Q: What does r2SCAN+rVV10 give for eriochalcite (H₄CuO₂Cl₂) (at p = 7.5 GPa) (remark: doubtful)?
A: The hole mass (harmonic mean over directions) is 2.731 m_e.

Q: What does rev-vdW-DF2 give for Ti₃Br₂Cl₄ [P3m1, trigonal]?
A: The energy of formation is -1.6 eV per atom.

Task: estimate the PBEsol result for Ta₂MnCuPt₁₂ [I4/mmm, tetragonal].
Answer: density of states within about 0.4 eV of the Fermi level 0.619 states/eV per atom, spin polarisation near the Fermi level 11.47 % and largest spin moment on one atom 3.851 μB

Q: What does HSE06 give for CsInHgSe₂ [Cmme, orthorhombic] (remark: doubtful: the gap is so narrow that the bands may be crossed or inverted)?
A: The theoretical smallest direct gap is 0.136 eV.